Simulation summary

At the transition-state theory on r2SCAN+rVV10 (no better than guessing on published processes) level, the initial uptake of MoOCl4 after the inhibitor pyridine (100 Pa; a full layer wherever it stays) on adsorbate-free TiN(100) paired with non-crystalline Al2O3 bearing 7.2 OH per square nanometre (precursor gas at 10 Pa) (remark: this method missed its lab check on sticking probabilities; first steps on ideal surfaces, not a film's selectivity; one patch of a glass that a learned potential made; the limits are for a further step that takes 1 s or no time; the slab has a lower form; this approach missed its lab check on selectivity; uptake on TiN(100) may be too high) shows a lower limit of log10 of the uptake rate on TiN(100) over that on Al2O3 (550 °C) of -3.2 and a upper limit of log10 of the uptake rate on TiN(100) over that on Al2O3 (550 °C) of 0.0.